crystal	space group	method	net magnetization [Bohr magnetons per atom]
BiInS2	P63/mcm	r2SCAN+rVV10	0.00